DFT results

Task: estimate the r²SCAN+rVV10 result for B9Cs4Se9 (P-1).
Answer: Cs 5p orbital occupancy per atom 6.0, mean energy of the filled cesium 5p states measured from the valence band edge -7.98 eV, B 2p orbital occupancy per atom 2.4, Se 4p orbital occupancy per atom 4.5 and mean energy of the filled selenium 4p states measured from the valence band edge -2.19 eV

Q: What does r²SCAN+rVV10 give for Bi2MgSe4 (R-3m)?
A: The Bi 6s orbital occupancy per atom is 2.0, the mean energy of the filled bismuth 6s states measured from the valence band edge is -10.52 eV, the Bi 6p orbital occupancy per atom is 2.3, the Se 4p orbital occupancy per atom is 4.7 and the mean energy of the filled selenium 4p states measured from the valence band edge is -2.57 eV.

Q: What does DFT-r2SCAN give for Nb2O11Te3 (P21212)?
A: The Nb 4d orbital occupancy per atom is 2.5, the mean energy of the filled niobium 4d states measured from the valence band edge is -4.03 eV, the Te 5s orbital occupancy per atom is 1.4, the mean energy of the filled tellurium 5s states measured from the valence band edge is -8.07 eV, the Te 5p orbital occupancy per atom is 1.8 and the mean energy of the filled tellurium 5p states measured from the valence band edge is -4.55 eV.

Q: What does DFT-r2SCAN give for O6RuTe2 (P21/c)?
A: The O 2p orbital occupancy per atom is 4.9 and the mean energy of the filled oxygen 2p states measured from the valence band edge is -4.11 eV.

Task: estimate the r²SCAN+rVV10 result for LaBiOTe2 (P4/nmm).
Answer: Bi 6p orbital occupancy per atom 2.5, mean energy of the filled bismuth 6p states measured from the valence band edge -3.41 eV, O 2p orbital occupancy per atom 4.7, mean energy of the filled oxygen 2p states measured from the valence band edge -3.01 eV, Te 5s orbital occupancy per atom 1.8 and mean energy of the filled tellurium 5s states measured from the valence band edge -10.32 eV

Q: What does DFT-r2SCAN give for GeHfMn (P-62m)?
A: The Hf 5d orbital occupancy per atom is 3.2, the occupied Hf 5d band center relative to the Fermi level is -2.31 eV, the Mn 3d orbital occupancy per atom is 5.7, the occupied Mn 3d band center relative to the Fermi level is -2.54 eV, the Ge 4s orbital occupancy per atom is 1.3 and the occupied Ge 4s band center relative to the Fermi level is -9.49 eV.

Q: What does DFT-r2SCAN give for LaPdZnGe2 (I-4m2)?
A: The La 5d orbital occupancy per atom is 2.2, the occupied La 5d band center relative to the Fermi level is -2.65 eV, the La 4f orbital occupancy per atom is 0.2, the occupied La 4f band center relative to the Fermi level is -1.92 eV, the Pd 4d orbital occupancy per atom is 9.3 and the occupied Pd 4d band center relative to the Fermi level is -3.43 eV.

Q: What does DFT-r2SCAN give for Ba3PtSn3 (C2/m)?
A: The Sn 5p orbital occupancy per atom is 3.4 and the occupied Sn 5p band center relative to the Fermi level is -1.86 eV.

Q: What does r²SCAN+rVV10 give for C10H18N8O14U (P-1)?
A: The U 6d orbital occupancy per atom is 1.7, the mean energy of the filled uranium 6d states measured from the valence band edge is -4.04 eV, the U 5f orbital occupancy per atom is 2.6, the mean energy of the filled uranium 5f states measured from the valence band edge is -2.02 eV, the C 2p orbital occupancy per atom is 2.9 and the mean energy of the filled carbon 2p states measured from the valence band edge is -4.79 eV.

Q: What does r²SCAN+U give for F5PuRb2 (Pnma)?
A: The F 2p orbital occupancy per atom is 5.6 and the mean energy of the filled fluorine 2p states measured from the valence band edge is -4.94 eV.

Q: What does r²SCAN+rVV10 give for C7H3Br2NO5 (P21/c)?
A: The N 2p orbital occupancy per atom is 1.8, the mean energy of the filled nitrogen 2p states measured from the valence band edge is -8.34 eV, the Br 4p orbital occupancy per atom is 5.0 and the mean energy of the filled bromine 4p states measured from the valence band edge is -2.31 eV.

Task: estimate the DFT-r2SCAN result for Li3Mn2S6U (C2/m).
Answer: Mn 3d orbital occupancy per atom 5.3, mean energy of the filled manganese 3d states measured from the valence band edge -2.75 eV, U 6d orbital occupancy per atom 2.7, U 5f orbital occupancy per atom 2.9, mean energy of the filled uranium 5f states measured from the valence band edge -1.19 eV and S 3p orbital occupancy per atom 4.8

Q: What does DFT-r2SCAN give for Al2Sn2Y3 (Immm)?
A: The Y 4d orbital occupancy per atom is 2.1, the occupied Y 4d band center relative to the Fermi level is -1.70 eV, the Al 3p orbital occupancy per atom is 2.3, the occupied Al 3p band center relative to the Fermi level is -2.85 eV, the Sn 5s orbital occupancy per atom is 1.2 and the occupied Sn 5s band center relative to the Fermi level is -7.92 eV.

Q: What does r²SCAN+U give for AsCCs2MnO7 (P21/m)?
A: The As 4s orbital occupancy per atom is 0.5, the mean energy of the filled arsenic 4s states measured from the valence band edge is -8.13 eV, the As 4p orbital occupancy per atom is 1.2, the mean energy of the filled arsenic 4p states measured from the valence band edge is -4.14 eV, the O 2p orbital occupancy per atom is 4.9 and the mean energy of the filled oxygen 2p states measured from the valence band edge is -2.62 eV.

Q: What does r²SCAN+rVV10 give for C12H8CuIN4 (P-1)?
A: The Cu 3d orbital occupancy per atom is 9.8, the mean energy of the filled copper 3d states measured from the valence band edge is -1.06 eV, the C 2p orbital occupancy per atom is 2.4, the mean energy of the filled carbon 2p states measured from the valence band edge is -6.42 eV, the N 2p orbital occupancy per atom is 3.4 and the mean energy of the filled nitrogen 2p states measured from the valence band edge is -5.36 eV.

Task: estimate the r²SCAN+U result for Cl6PuSrTl (P-31c).
Answer: Tl 6s orbital occupancy per atom 2.0, mean energy of the filled thallium 6s states measured from the valence band edge -3.77 eV, Tl 6p orbital occupancy per atom 0.6, Pu 6d orbital occupancy per atom 1.8, Pu 5f orbital occupancy per atom 5.2 and mean energy of the filled plutonium 5f states measured from the valence band edge -0.55 eV